DFT results

crystal	system	functional	IAO-derived charge on the yttrium atom [e]	mean intrinsic atomic orbital charge per malonate ligand [e]	IAO group charge averaged over the water ligands [e]	q$_{IAO}$(most positive H) [e]
[Y(C$_3$H$_2$O$_4$)$_2$(H$_2$O)$_5$]⁻(aq)	square antiprismatic, singlet, ligand bound by 3 carboxyl O; ligand, in any protonation state: malonate	ωB97M-V/SMD//B3LYP-D4 with no outer waters	1.38	-1.48	0.12	0.430